First-principles data

At the DFT-r2SCAN level, orthorhombic CuPb₂Sn₂ (Ccc2) shows a N(E) within ~0.2 eV of EF of 0.497 states/eV per atom.
At the WC level, orthorhombic NbV (Cmmm) shows a N(E) within ~0.2 eV of EF of 1.601 states/eV per atom and an average Fermi velocity of 4.003 10⁵ m/s.
According to WC, tetragonal Mn₂AuZn (P4/mmm) (+2.25% strain applied along the [110] axis) (remark: not the ground state) has a N(E) within ~0.2 eV of EF of 0.604 states/eV per atom, an average Fermi velocity of 4.585 10⁵ m/s, a spin polarization ratio near the Fermi energy of -44.76 % and a largest local spin magnetic moment μ_spin of 3.745 μB.
At the DFT (LDA) level, CoNi2 (P-3m1) (+2.25% shear strain between [1-100] and [0001]) shows a N(E) within ~0.2 eV of EF of 1.195 states/eV per atom, an average Fermi velocity of 3.068 10⁵ m/s, a spin polarization ratio near the Fermi energy of -74.26 % and a largest local spin magnetic moment μ_spin of 1.756 μB.
According to rev-vdW-DF2, monoclinic ordered Hf₀.₅Ti₀.₅IrSi₂ (Pm) has a N(E) within ~0.2 eV of EF of 0.539 states/eV per atom.
At the revTPSS level, cubic copper germanide (Cu₃Ge) (Pm3̄m) shows a N(E) within ~0.2 eV of EF of 0.326 states/eV per atom and an average Fermi velocity of 9.686 10⁵ m/s.
According to DFT-PBEsol, hexagonal hafnium nitride (HfN) (P6₃/mmc) has a N(E) within ~0.2 eV of EF of 0.368 states/eV per atom, an average Fermi velocity of 4.992 10⁵ m/s, a G_VRH of 143.1 GPa, a polycrystalline Young's modulus (Hill) of 364.1 GPa, a total energy with respect to the NaCl-type structure of 375.5 meV/atom and a Hill-averaged Poisson ratio of 0.272. When HfN (Fm-3m) is measured, the Young's modulus is 420 GPa (ceramic, 298 K, stoichiometric, porosity unknown). When HfN (cubic, Fm-3m) is measured, the shear modulus is 202 GPa and the Poisson's ratio is 0.25.
At the MS2 level, cubic Hf₃Cu (Pm3̄m) shows a N(E) within ~0.2 eV of EF of 1.346 states/eV per atom and an average Fermi velocity of 2.423 10⁵ m/s.
At the DFT-PBEsol level, cubic Hg₃Sb₂P₄ (P4̄3m) (remark: doubtful) shows a N(E) within ~0.2 eV of EF of 0.163 states/eV per atom.
According to optB88-vdW, trigonal SnReS₂Se₂ (P3m1) has a N(E) within ~0.2 eV of EF of 0.471 states/eV per atom.
According to PBE+U, tetragonal copper scandium oxide (CuScO₂) (P4/mmm) has a N(E) within ~0.2 eV of EF of 0.294 states/eV per atom and an average Fermi velocity of 5.002 10⁵ m/s.
According to DFT-PBEsol, tetragonal ordered W₀.₈Mo₀.₂ (I4/m) has a N(E) within ~0.2 eV of EF of 0.487 states/eV per atom.
At the DFT-r2SCAN level, rock salt titanium nitride (Fm3̄m) (+1% isotropic strain within the (110) plane) shows a N(E) within ~0.2 eV of EF of 0.405 states/eV per atom and an average Fermi velocity of 7.310 10⁵ m/s.
At the PBE+SOC level, tetragonal ordered Ta₀.₇₅Nb₀.₂₅Ru (I4/mmm) (16 GPa) shows a N(E) within ~0.2 eV of EF of 0.861 states/eV per atom.
According to DFT (LDA), monoclinic ordered ReS₁.₅Se₀.₅ (Pm) has a N(E) within ~0.2 eV of EF of 0.276 states/eV per atom.
According to r²SCAN+rVV10, orthorhombic Au₄In₃Sn (Pmm2) (-3.6% axial strain along [001] at fixed cross-section) has a N(E) within ~0.2 eV of EF of 0.290 states/eV per atom and a σ (uniaxial, tension positive) of -5.348 GPa.
At the DFT-PBE level, tetragonal SrNi₂Ge₂ (I4/mmm) shows a N(E) within ~0.2 eV of EF of 0.644 states/eV per atom.
According to DFT (LDA), rhombohedral SbAlNP (R3m) (with the lattice vectors of GaAlNP) has a N(E) within ~0.2 eV of EF of 0.394 states/eV per atom and an average Fermi velocity of 5.451 10⁵ m/s.
At the DFT-PBEsol level, tetragonal Ca₂Cd₂O₃S (P4/mmm) (remark: doubtful) shows a N(E) within ~0.2 eV of EF of 0.015 states/eV per atom.
According to vdW-DF2, tetragonal HgPbSe₂ (P4/mmm) (with the lattice vectors of HgPbS₂) has a N(E) within ~0.2 eV of EF of 0.255 states/eV per atom and an average Fermi velocity of 5.752 10⁵ m/s.
According to DFT-PBE, hexagonal palladium(II) selenide (PdSe) (P6₃/mmc) has a N(E) within ~0.2 eV of EF of 0.472 states/eV per atom and an average Fermi velocity of 4.776 10⁵ m/s.
According to PW91, Ba2AlPSe6 (P4/mmm) (on the lattice of Ba2AlVSe6) has a N(E) within ~0.2 eV of EF of 0.587 states/eV per atom.
According to DFT-PBEsol, rhombohedral HfCrNO (R3m) has a N(E) within ~0.2 eV of EF of 0.417 states/eV per atom, an average Fermi velocity of 2.547 10⁵ m/s, a spin polarization ratio near the Fermi energy of -95.67 % and a largest local spin magnetic moment μ_spin of 1.133 μB.
According to DFT-PBE, orthorhombic AgCu₅Sb₂ (Amm2) (+2% isotropic strain within the (001) plane) has a N(E) within ~0.2 eV of EF of 0.263 states/eV per atom, a strain energy of 2.959 meV/atom and a mean biaxial stress (tension positive) of 1.423 GPa.